Computed values

[r2SCAN] SrPd2GeP (I4mm), Cd substituting for Pd, 1 in 10: density of states within about 0.4 eV of the Fermi level = 0.392 states/eV per atom
[BLYP] ordered TaPtSi0.5Ge0.5 (Pmn21, no. 31): density of states within about 0.4 eV of the Fermi level = 0.534 states/eV per atom
[HSE12s] ScHfPt4Si2 (Amm2, no. 38): density of states within about 0.4 eV of the Fermi level = 0.242 states/eV per atom
[r2SCAN-L] HfZr2Pd (P4/mmm, no. 123), neutral native hafnium interstitial, simulation box of 32 atoms: density of states within about 0.4 eV of the Fermi level = 0.986 states/eV per atom
[r2SCAN] La2YNi (P4mm): density of states within about 0.4 eV of the Fermi level = 1.210 states/eV per atom
[OFR2] Ag9Ga2Sn (P4/mmm, no. 123), neutral gallium vacancy, simulation box of 24 atoms (remark: doubtful): density of states within about 0.4 eV of the Fermi level = 0.331 states/eV per atom
[r2SCAN] RhPt4 (R-3m, no. 166), platinum-site palladium (next to 12 Pt), substituted fraction x = 1/28: density of states within about 0.4 eV of the Fermi level = 1.497 states/eV per atom
[PBEsol] FeAg2CuO4 (P2/m, no. 10), neutral antisite silver on the copper sublattice, simulation box of 32 atoms (remark: doubtful: the moment doesn't fit the electron count, so bands are partly filled on this k-mesh): density of states within about 0.4 eV of the Fermi level = 0.484 states/eV per atom, spin polarisation near the Fermi level = -42.14 %, net spin moment of the cell = 4.77 μB, largest spin moment on one atom = 1.389 μB
[HSE06] Hf3Ge2 (P4/mbm, no. 127), hafnium-site indium (4-fold site), substituted fraction x = 1/18: density of states within about 0.4 eV of the Fermi level = 0.372 states/eV per atom
[HSE03] Ca2PtAuN (P4/mmm): density of states within about 0.4 eV of the Fermi level = 0.390 states/eV per atom
[MS-PBEl] RhIn2S4 (Imma, no. 74): density of states within about 0.4 eV of the Fermi level = 0.248 states/eV per atom
[MS-PBEl] Sn5Se5S (C2/m, no. 12): density of states within about 0.4 eV of the Fermi level = 0.401 states/eV per atom
[r2SCAN-L] Mg3TiNi4 (P4/mmm, no. 123), nickel-site silver (9-fold site), substituted fraction x = 1/16: density of states within about 0.4 eV of the Fermi level = 0.627 states/eV per atom
[LDA] φ-AgIn2 (I4/mcm), Na substituting for Ag, 12.5% Na: density of states within about 0.4 eV of the Fermi level = 0.396 states/eV per atom
[AM05] Hf2Pt3Ni3 (P63/mmc, no. 194): density of states within about 0.4 eV of the Fermi level = 0.214 states/eV per atom
[PBEsol] Mo3Ni2N (P4132, no. 213), neutral interstitial hydrogen, simulation box of 24 atoms: density of states within about 0.4 eV of the Fermi level = 0.570 states/eV per atom
[PBEsol] CaMg5Sc4 (P4/mmm, no. 123), neutral scandium vacancy (next to 8 Mg and 6 Sc), simulation box of 40 atoms: density of states within about 0.4 eV of the Fermi level = 1.090 states/eV per atom
[PBEsol] La6RhSn2 (P31m, no. 157), neutral native rhodium interstitial, simulation box of 27 atoms: density of states within about 0.4 eV of the Fermi level = 1.064 states/eV per atom
[r2SCAN+SOC] Hf4SiN3 (P63/mmc, no. 194), neutral interstitial carbon, simulation box of 48 atoms: density of states within about 0.4 eV of the Fermi level = 0.296 states/eV per atom
[PBEsol] Ti4ZnGeC2 (P-6m2, no. 187), carbon-site boron, substituted fraction x = 1/8: density of states within about 0.4 eV of the Fermi level = 0.540 states/eV per atom
[PBEsol] Pd2Ni12Ge7 (P-6, no. 174), neutral germanium vacancy (site 3 of 3), simulation box of 42 atoms: density of states within about 0.4 eV of the Fermi level = 0.638 states/eV per atom
[GFN1-xTB (tight binding)] Si6CGe5 (Pm, no. 6), germanium-site hydrogen (site 2 of 5), substituted fraction x = 1/20: density of states within about 0.4 eV of the Fermi level = 0.166 states/eV per atom
[PBEsol] Si7C3Ge4 (Cm, no. 8), neutral antisite germanium on the silicon sublattice (site 3 of 7), simulation box of 42 atoms: density of states within about 0.4 eV of the Fermi level = 0.116 states/eV per atom
[r2SCAN+SOC] Zr5CN4 (Immm, no. 71), neutral interstitial boron, simulation box of 30 atoms: density of states within about 0.4 eV of the Fermi level = 0.279 states/eV per atom